Calculated properties

HSE06 predicts that Al substituting for Si complexed with vanadium substituting for Si in 4H-silicon carbide (4H polytype, charge -1, spin 1/2, on the hexagonal site of Si and the quasi-cubic site of Si, about Cs symmetry, nucleus: Si with 4 C at 1.86 to 1.89 Å, 3.1 Å from the atom with the most spin, mean of 4 alike) (remark: the isotropic part lacks core polarization) has a smallest-magnitude principal value of the ²⁹Si hyperfine tensor of -24.4 MHz, a middle principal silicon-29 HFC value by magnitude of -24.8 MHz and a ²⁹Si HF tensor principal value Aii (largest in magnitude) of -29.3 MHz.
HSE06 predicts that Ir in an interstitial position in β-silicon nitride (charge +2, spin 1/2, about Ci symmetry, nucleus: Si with 4 N at 1.71 to 1.76 Å, 3.51 Å from the atom with the most spin, mean of 2 alike) (remark: the isotropic part lacks core polarization) has a smallest-magnitude principal value of the ²⁹Si hyperfine tensor of 3.33 MHz, a middle principal silicon-29 HFC value by magnitude of 4.33 MHz and a ²⁹Si HF tensor principal value Aii (largest in magnitude) of 4.89 MHz.
HSE06 predicts that an Au–Sn defect pair (Au_Si–Sn_Si) in silicon-I (charge 0, spin 1/2, about Cs symmetry, nucleus: Si with 3 Si at 2.32 to 2.36 Å and 1 Au at 2.36 Å, 4.13 Å from the atom with the most spin) (remark: rough, as it's sensitive to the k-mesh; the isotropic part lacks core polarization) has a smallest-magnitude principal value of the ²⁹Si hyperfine tensor of 25.1 MHz, a middle principal silicon-29 HFC value by magnitude of 25.8 MHz and a ²⁹Si HF tensor principal value Aii (largest in magnitude) of 33.9 MHz.